crystal, system, functional, remark, "base-10 logarithm of the reaction probability per incident gas molecule at 300 °C, if not blocked by the layer"
elementary step HCHO* → CH₂* + O* on Ru(0001) precovered with 1.9 cyclopentadienyl groups per nm², surface cell area 1.59 nm², harmonic transition-state theory on optB88-vdW//rev-vdW-DF2, the same calculation in rev-vdW-DF2 missed its lab check on clean surfaces' barriers; any barrier to entering the layer is left out, -0.1
elementary step N₂H₄(ad) → NH₂NH(ad) + H(ad) on acac-modified Mo(110) (ligand density 2.3 nm⁻²), "1.75 nm² cell, acac: acetylacetonate", harmonic transition-state theory on rev-vdW-DF2, this method missed its lab check on clean surfaces' barriers; the layer has a lower arrangement that the search missed; any barrier to entering the layer is left out, 0.0
the reaction Ir(acac)(CO)2* → Ir(acac)(CO)* + CO* on Ir(211) precovered with 1.6 acac per nm², "1.82 nm² cell, acac: acetylacetonate", harmonic transition-state theory on RPBE//rev-vdW-DF2, "the layer has a lower arrangement that the search missed; the layer rearranges into a higher form than its reference, and a lower one may exist; the search may have missed a lower arrangement of the layer; may be too fast, as any rise to the separated fragments isn't counted", -1.4
the reaction O2* → 2 O* on Rh(111) precovered with 1.3 hfac per nm², "1.57 nm² cell, hfac: hexafluoroacetylacetonate", harmonic transition-state theory on RPBE//rev-vdW-DF2, any barrier to entering the layer is left out, 0.0